Simulation summary

compound & symmetry & case & functional & computed energy gap [eV] \\
\hline
Sc$_2$S$_2$Te & Immm, #71 & +1.5% biaxial strain in the (100) plane & PBEsol0 & 2.14 \\